crystal	symmetry	theory	bulk modulus [GPa]	measured
trigonal TiP₂O₆F₂	P3̄, trigonal	r²SCAN+rVV10	31	-
tetragonal Sc₅Ni₄Al	P4/mmm, tetragonal	r2SCAN	107	-
orthorhombic Sr₂FeO₃	Immm, orthorhombic	r²SCAN+U	104	-
CsXeF7	P213	r2SCAN	16	-
hexagonal HfOsSi	P6̄2m, hexagonal	r2SCAN	236	-
orthorhombic Y₃PtCu₃	Imm2, orthorhombic	r2SCAN	82	-
tetragonal YBiV₂O₈	I4̄m2, tetragonal	r2SCAN	131	-
cubic CaLaCuAu	F4̄3m, cubic	r2SCAN	60	-
AlB2-type HfB₂	P6/mmm, hexagonal	r2SCAN	257	bulk modulus 222 GPa
tetragonal BaSm₂PdO₅	P4/mbm, tetragonal	r2SCAN	140	-
monoclinic CuCdGaS₃	Cm, monoclinic	r2SCAN	74	-
orthorhombic HfO₂	Pca2₁, orthorhombic	r2SCAN	222	HfO2 (PbCl2 type, Pnma): bulk modulus 340 GPa
monoclinic C₁₄H₉CuNO₅	P2₁, monoclinic	r²SCAN+rVV10	21	-
orthorhombic NiRhAl₂	Pmma, orthorhombic	r2SCAN	194	-
monoclinic La₂Ru₂Al₂C	C2/m, monoclinic	r2SCAN	77	-
tetragonal Y₅Ru₄Pt	P4/mmm, tetragonal	r2SCAN	120	-
MgMnCl6	C2	r²SCAN+U+rVV10	19	-
rhombohedral CaLa₂Ni₃Pt₆	R3̄m, rhombohedral	r2SCAN	153	-
Y6SbP3S2	C2/m	r2SCAN	85	-
Ni13Al2	P-1	r2SCAN	203	-
orthorhombic Pt₃Cu₃In₂	Pmmm, orthorhombic	r2SCAN	173	-
monoclinic PbS	P2₁/m, monoclinic	r²SCAN+rVV10	26	PbS (cubic, Fm-3m): bulk modulus 62 GPa (polycrystal, 293 K)
monoclinic Rb₂UOs₃O₁₂	C2, monoclinic	r2SCAN	108	-
LuNiBC	P4/nmm	r2SCAN	178	-